First-principles data

| formula | space group | case | method | remark | result |
|---|---|---|---|---|---|
| rhombohedral CaAg$_4$Sb$_2$ (calcium silver antimonide) | R$\bar{3}$m, rhombohedral | - | MACE-MPA-0 (machine-learned potential) | - | arithmetic mean of the Voigt and Reuss shear moduli 11.26 GPa; E$_{VRH}$ 31.39 GPa; stiffness matrix element C11 90.13 GPa; stiffness matrix element C12 50.07 GPa; stiffness matrix element C13 26.55 GPa; stiffness matrix element C33 69.63 GPa |
| rhombohedral SrPb$_3$S$_4$ (strontium lead sulfide) | R$\bar{3}$m, rhombohedral | +1% uniaxial strain along [1-100] | HSE06 hybrid DFT | - | cell volume per atom 27.0 Å³/atom |
| tetragonal Ru-Pt compound RuPt | P4/mmm, tetragonal | +1.8% shear strain between [100] and [001] | vdW-DF3-opt2 | - | DOS within ~0.2 eV of E$_F$ 1.387 states/eV per atom; average Fermi velocity 4.702 10⁵ m/s; strain energy 3.196 meV atom⁻¹; stress in shear 3.862 GPa |
| cubic Ni-Ag-Zn compound Ni$_2$AgZn | Fm$\bar{3}$m, cubic | at 16 GPa | HISS | without LO-TO splitting | highest phonon wavenumber at q = 0 (without LO–TO splitting) 277 1/cm |
| double perovskite MgLa$_2$GeO$_6$ | - | - | G0W0+BSE | doubtful | E$_B$ of the lowest-lying direct exciton 0.583 eV; energy of the first bright exciton 6.426 eV; RI at 589 nm (incl. excitons) 2.064 |
| orthorhombic Ti-Ru-Pt-Cu compound TiRuPtCu | Pmmm, orthorhombic | - | HSE06 hybrid DFT | doubtful: it includes the strain energy of another functional's geometry | enthalpy of formation -0.56 eV/atom |
| LiSbTe2 | R-3m | - | mBJ | - | reciprocal of the direction-averaged inverse hole effective mass 0.608 m0 |
| orthorhombic Mo-W-Ir-Ni compound MoW$_3$Ir$_2$Ni$_2$ | Fmm2, orthorhombic | - | GGA-PBEsol | - | cell volume per atom 13.9 Å³/atom |
| rhombohedral La$_2$PtTe (lanthanum platinum telluride) | R$\bar{3}$m, rhombohedral | - | HSE06 hybrid DFT | - | enthalpy of formation -1.53 eV/atom |
| tetragonal ordered HgSe$_{0.125}$Te$_{0.875}$ | P$\bar{4}$2m, tetragonal | - | GGA-PBEsol | without LO-TO splitting | highest phonon wavenumber at q = 0 (without LO–TO splitting) 154 1/cm |
| CsYSSe | R3m | - | HSE06 hybrid DFT | - | computed minimum vertical band gap 3.449 eV |
| trigonal MgCdHgSe$_3$ (magnesium cadmium mercury selenide) | P3m1, trigonal | - | PBEsol+D3 | - | conduction-band effective mass 0.05 m0 |